Computed values

AgAl$_{2}$C$_{2}$Cl$_{8}$CuO$_{2}$ in P1, triclinic / r²SCAN+rVV10 (remark: doubtful: it includes the strain energy of another functional's geometry) / mixing energy relative to CuAlCOCl$_{4}$ and AgAlCOCl$_{4}$ in the P-1 structure 3.579 meV atom⁻¹